According to r2SCAN+rVV10 on rescaled PBEsol geometries, the I adatom on the (111) surface of Cu (Fm-3m) (unreconstructed stepped (332) surface, 11.7 Å wide terraces, close-packed B steps with triangular microfacets, I adsorbed in hcp hollows at the step every 7.6 Å, each bound to 1 edge Cu and 2 terrace Cu) (remark: not checked against measurements) has a relative energy ΔE with respect to the most favorable terrace site of -0.09 eV. According to r2SCAN+rVV10 on rescaled PBEsol geometries, the Cl adatom on the (100) surface of TiN (Fm-3m) ((501) vicinal slab, no reconstruction, steps ∥ [010], terraces 10.5 Å across, 1 Cl/8.4 Å of step, mid-terrace adsorption with 1-fold bonding to terrace Ti) (remark: not checked against measurements) has a relative energy ΔE with respect to the most favorable terrace site of 0.08 eV.